First-principles data

According to r2SCAN+rVV10+SOC, the neutral Y vacancy (VY) in Y3RuAl3Sn2 in P31m, #157 (27 atoms per supercell) has a D(E) averaged from about 0.4 eV below to about 0.4 eV above EF of 0.422 states/eV per atom. According to rev-vdW-DF2, neutral Al on the B site (AlB) in Ru4Al3B2 in P4/mmm, #123 (36 atoms per supercell) has a D(E) averaged from about 0.4 eV below to about 0.4 eV above EF of 0.297 states/eV per atom. At the r2SCAN-L level, V2W in I4/mmm, #139 shows a D(E) averaged from about 0.4 eV below to about 0.4 eV above EF of 1.227 states/eV per atom. According to HSE, substitutional Cl on the B site (ClB) in Mg2Rh5GaB2 in P4/mbm, #127 (site fraction 1/8) has a D(E) averaged from about 0.4 eV below to about 0.4 eV above EF of 0.204 states/eV per atom. According to r²SCAN, a neutral Ru-on-Pd antisite (5-fold site) in La2Pd3RuGe4 in P-4m2 (30-atom cell) has a D(E) averaged from about 0.4 eV below to about 0.4 eV above EF of 0.495 states/eV per atom. At the DFT-LDA level, Ti2NbWCu2 in P4mm, #99 shows a D(E) averaged from about 0.4 eV below to about 0.4 eV above EF of 0.769 states/eV per atom. At the rev-vdW-DF2 level, substitutional In on the Mo site (InMo) (site 3 of 3) in TiMo3S5Se3 in Cm, #8 (site fraction 1/6) shows a D(E) averaged from about 0.4 eV below to about 0.4 eV above EF of 0.339 states/eV per atom. According to HSE, Ta2W4Mo in Cm, #8 has a D(E) averaged from about 0.4 eV below to about 0.4 eV above EF of 0.350 states/eV per atom. According to BEEF-vdW, substitutional Au on the Ru site (AuRu) (site 2 of 2) in 6H-barium ruthenate in P63/mmc, #194 (site fraction 1/6) has a D(E) averaged from about 0.4 eV below to about 0.4 eV above EF of 0.673 states/eV per atom. According to GGA-PBEsol, MnRh4AuGa2 in P4/mmm, #123 has a D(E) averaged from about 0.4 eV below to about 0.4 eV above EF of 0.706 states/eV per atom, a spin polarization near the Fermi level of 35.34 % and a largest atomic spin magnetic moment of 2.888 μ_B. According to r²SCAN, neutral W on the Ru site (WRu) in WRuGe2 in Fm-3m, #225 (32 atoms per supercell) has a D(E) averaged from about 0.4 eV below to about 0.4 eV above EF of 0.789 states/eV per atom. At the MS-PBEl level, neutral Mg on the Sc site (MgSc) in MgSc2CSb in P4/mmm, #123 (30 atoms per supercell) shows a D(E) averaged from about 0.4 eV below to about 0.4 eV above EF of 0.365 states/eV per atom.